DFT results

## BaRuH8 (P4/nnc)
DFT-r2SCAN results
total magnetic moment per atom: 0.0 μB per atom

## nickel monoboride (NiB) (I41/amd)
DFT-r2SCAN results
total magnetic moment per atom: 0.0 μB per atom

## CeP (Fm-3m)
DFT-r2SCAN results
remark: the magnetic order is undecided
total magnetic moment per atom: 0.5 μB per atom

## BaZnSi2O6 (I4/m)
DFT-PBE results
total magnetic moment per atom: 0.0 μB per atom

## LiTlCoS2 (Imma)
DFT-r2SCAN results
total magnetic moment per atom: 0.0 μB per atom

## K3VS4 (I-43m)
DFT-r2SCAN results
total magnetic moment per atom: 0.0 μB per atom

## LiTlS2 (I-42d)
DFT-PBE results
total magnetic moment per atom: 0.0 μB per atom

## manganese disulfide (MnS2) (P-3m1)
r2SCAN+rVV10 results
remark: the magnetic order is undecided
total magnetic moment per atom: 1.0 μB per atom

## CaYAu2 (Fm-3m)
DFT-PBE results
total magnetic moment per atom: 0.0 μB per atom

## InTaOBr4 (P4)
DFT-r2SCAN results
total magnetic moment per atom: 0.0 μB per atom

## CrBeB4 (F-43m)
DFT-PBE results
total magnetic moment per atom: 0.0 μB per atom

## strontium monoiodide (SrI) (Ibam)
r2SCAN+rVV10 results
total magnetic moment per atom: 0.0 μB per atom

## La2FeAlO6 (R-3)
r2SCAN+U results
total magnetic moment per atom: 0.0 μB per atom

## RbMgMnSb2 (P4222)
DFT-r2SCAN results
total magnetic moment per atom: 0.8 μB per atom

## Fe2Co3NiGe2 (Pn-3m)
DFT-r2SCAN results
total magnetic moment per atom: 1.4 μB per atom

## Sr2YCu3O7 (Pmmm)
DFT-r2SCAN results
total magnetic moment per atom: 0.0 μB per atom